r²SCAN run on SrCaGeS4 in P2_1/m, No. 11 finished: average partial charge on strontium by Bader partitioning = 1.59 e, average partial charge on calcium by Bader partitioning = 1.56 e, average partial charge on germanium by Bader partitioning = 1.43 e, average partial charge on sulfur by Bader partitioning = -1.15 e
r²SCAN+U+rVV10 run on Rb3VCl6 in C2/c, No. 15 finished: average partial charge on rubidium by Bader partitioning = 0.87 e, average partial charge on vanadium by Bader partitioning = 1.80 e, average partial charge on chlorine by Bader partitioning = -0.73 e
r²SCAN+rVV10 run on C4H4O5N in P-1, No. 2 finished: average partial charge on carbon by Bader partitioning = 1.20 e, average partial charge on hydrogen by Bader partitioning = 0.66 e, average partial charge on oxygen by Bader partitioning = -1.23 e, average partial charge on nitrogen by Bader partitioning = -1.26 e
r²SCAN run on MgSn4 in P2_1/c, No. 14 finished: average partial charge on magnesium by Bader partitioning = 1.47 e, average partial charge on tin by Bader partitioning = -0.37 e
r²SCAN run on Lu3TaO7 in P-1, No. 2 finished: average partial charge on lutetium by Bader partitioning = 2.23 e, average partial charge on tantalum by Bader partitioning = 3.05 e, average partial charge on oxygen by Bader partitioning = -1.39 e
r²SCAN run on Ca2Pd5Zn12 in R-3m finished: average partial charge on calcium by Bader partitioning = 1.41 e, average partial charge on palladium by Bader partitioning = -0.60 e, average partial charge on zinc by Bader partitioning = 0.01 e
r²SCAN run on Y2Mn2GeSiC in Cm, No. 8 finished: average partial charge on yttrium by Bader partitioning = 1.73 e, average partial charge on manganese by Bader partitioning = 0.41 e, average partial charge on germanium by Bader partitioning = -1.31 e, average partial charge on silicon by Bader partitioning = -1.16 e, average partial charge on carbon by Bader partitioning = -1.80 e
r²SCAN run on Mn2AsP in Pmmn, No. 59 finished: average partial charge on manganese by Bader partitioning = 0.92 e, average partial charge on arsenic by Bader partitioning = -0.74 e, average partial charge on phosphorus by Bader partitioning = -1.09 e
r²SCAN run on Rb2ZnCl2F2 in I4/mmm, No. 139 finished: average partial charge on rubidium by Bader partitioning = 0.87 e, average partial charge on zinc by Bader partitioning = 1.37 e, average partial charge on chlorine by Bader partitioning = -0.72 e, average partial charge on fluorine by Bader partitioning = -0.83 e
r²SCAN run on Y2ScAlC in P4/mmm, No. 123 finished: average partial charge on yttrium by Bader partitioning = 1.59 e, average partial charge on scandium by Bader partitioning = 1.51 e, average partial charge on aluminum by Bader partitioning = -2.29 e, average partial charge on carbon by Bader partitioning = -2.39 e
r²SCAN run on Tl2ScNb6Cl18 in R-3, No. 148 finished: average partial charge on thallium by Bader partitioning = 0.82 e, average partial charge on scandium by Bader partitioning = 2.04 e, average partial charge on niobium by Bader partitioning = 1.33 e, average partial charge on chlorine by Bader partitioning = -0.65 e
r²SCAN+U run on NaVF3 in Pnma finished: average partial charge on sodium by Bader partitioning = 0.91 e, average partial charge on vanadium by Bader partitioning = 1.61 e, average partial charge on fluorine by Bader partitioning = -0.84 e
r²SCAN run on Sc2MgAl in P4/mmm finished: average partial charge on scandium by Bader partitioning = 1.17 e, average partial charge on aluminum by Bader partitioning = -2.62 e
r²SCAN run on Y2Ga3 in Fdd2 finished: average partial charge on yttrium by Bader partitioning = 1.52 e, average partial charge on gallium by Bader partitioning = -1.02 e
r²SCAN run on Ba2Pt6SnGe in C2/m, No. 12 finished: average partial charge on barium by Bader partitioning = 1.39 e, average partial charge on platinum by Bader partitioning = -0.67 e, average partial charge on tin by Bader partitioning = 0.71 e, average partial charge on germanium by Bader partitioning = 0.52 e
r²SCAN run on Mo2Pd3Pt in Pmm2, No. 25 finished: average partial charge on molybdenum by Bader partitioning = 0.93 e, average partial charge on palladium by Bader partitioning = -0.39 e, average partial charge on platinum by Bader partitioning = -0.68 e
r²SCAN+rVV10 run on C18H24N2O10S2 in P-1, No. 2 finished: average partial charge on carbon by Bader partitioning = 0.18 e, average partial charge on hydrogen by Bader partitioning = 0.24 e, average partial charge on oxygen by Bader partitioning = -1.34 e, average partial charge on nitrogen by Bader partitioning = -1.16 e, average partial charge on sulfur by Bader partitioning = 3.41 e
r²SCAN run on InGa2Sn2 in P4/mbm, No. 127 finished: average partial charge on indium by Bader partitioning = 0.16 e, average partial charge on gallium by Bader partitioning = 0.00 e, average partial charge on tin by Bader partitioning = -0.08 e
r²SCAN+U run on Li2Ni3TeO8 in C2/m finished: average partial charge on lithium by Bader partitioning = 0.91 e, average partial charge on nickel by Bader partitioning = 1.41 e, average partial charge on tellurium by Bader partitioning = 3.37 e, average partial charge on oxygen by Bader partitioning = -1.18 e
r²SCAN run on PuRuGaH2 in Cmcm, No. 63 finished: average partial charge on plutonium by Bader partitioning = 1.48 e, average partial charge on ruthenium by Bader partitioning = -0.38 e, average partial charge on gallium by Bader partitioning = -0.12 e, average partial charge on hydrogen by Bader partitioning = -0.49 e
r²SCAN+rVV10 run on C3H9IN6O in P-1, No. 2 finished: average partial charge on carbon by Bader partitioning = 1.76 e, average partial charge on hydrogen by Bader partitioning = 0.52 e, average partial charge on oxygen by Bader partitioning = -1.23 e, average partial charge on nitrogen by Bader partitioning = -1.33 e, average partial charge on iodine by Bader partitioning = -0.72 e
r²SCAN+rVV10 run on TlAgHfSe3 in P21/m finished: average partial charge on thallium by Bader partitioning = 0.60 e, average partial charge on silver by Bader partitioning = 0.18 e, average partial charge on hafnium by Bader partitioning = 2.08 e, average partial charge on selenium by Bader partitioning = -0.95 e
r²SCAN run on Ca2AgP in P21/m finished: average partial charge on calcium by Bader partitioning = 1.40 e, average partial charge on silver by Bader partitioning = -1.03 e, average partial charge on phosphorus by Bader partitioning = -1.77 e
r²SCAN+rVV10 run on HgScI3 in C2/m, No. 12 finished: average partial charge on mercury by Bader partitioning = 0.00 e, average partial charge on scandium by Bader partitioning = 1.79 e, average partial charge on iodine by Bader partitioning = -0.60 e